alpha-rhombohedral B, -1.6% uniaxial strain along [11-20]; MACE-MPA-0 (machine-learned potential); energy relative to the unstrained cell 1.549 meV/atom; uniaxial stress, positive in tension -4.398 GPa
monoclinic In5GaAs2Sb4 (Pm, monoclinic), -0.5% uniaxial strain along [010]; DFT (PBEsol); energy relative to the unstrained cell 0.207 meV/atom; uniaxial stress, positive in tension -0.378 GPa
W3Mo4 (Fmm2), -0.8% uniaxial strain along [001]; MACE-MPA-0 (machine-learned potential); energy relative to the unstrained cell 1.091 meV/atom; uniaxial stress, positive in tension -2.770 GPa
marcasite FeS2, +1.2% uniaxial strain along [010]; DFT (PBEsol); energy relative to the unstrained cell 2.506 meV/atom; uniaxial stress, positive in tension 4.965 GPa
tetragonal Ta2Co (I4/mcm, tetragonal), -2% biaxial strain in the (110) plane; DFT (PBEsol); energy relative to the unstrained cell 13.07 meV/atom; mean in-plane stress, positive in tension -7.014 GPa
rhombohedral S (R-3), +2.25% biaxial strain in the (0001) plane, other dimensions held; PET-OMAD-S+D3(BJ) (machine-learned potential); energy relative to the unstrained cell 3.710 meV/atom; mean in-plane stress, positive in tension 1.231 GPa
orthorhombic WV3O8 (Cmmm, orthorhombic), -2% biaxial strain in the (001) plane; PET-OMat-S (machine-learned potential); energy relative to the unstrained cell 7.730 meV/atom; mean in-plane stress, positive in tension -5.819 GPa
rhombohedral In4BAs3Sb2 (R3m, rhombohedral), +1% biaxial strain in the (11-20) plane; r2SCAN meta-GGA; energy relative to the unstrained cell 1.732 meV/atom; mean in-plane stress, positive in tension 1.093 GPa
tetragonal Y4Au3Zn (P4/mmm, tetragonal), -3% biaxial strain in the (001) plane; HSE06 hybrid DFT (remark: doubtful); energy relative to the unstrained cell 19.35 meV/atom
cubic CuAl2O4 (Fd-3m, cubic), +1% uniaxial strain along [111], other dimensions held; MACE-MPA-0 (machine-learned potential); energy relative to the unstrained cell 0.915 meV/atom; uniaxial stress, positive in tension 2.983 GPa
trigonal ordered Zn0.5Hg0.5S0.5Se0.5 (P3m1, trigonal), -4.5% biaxial strain in the (10-10) plane; MACE-MPA-0+D3(BJ) (machine-learned potential); energy relative to the unstrained cell 28.24 meV/atom; mean in-plane stress, positive in tension -4.032 GPa
hexagonal SrPdCu4 (P-6m2, hexagonal), -1.5% biaxial strain in the (0001) plane; N12; energy relative to the unstrained cell 3.622 meV/atom; mean in-plane stress, positive in tension -2.437 GPa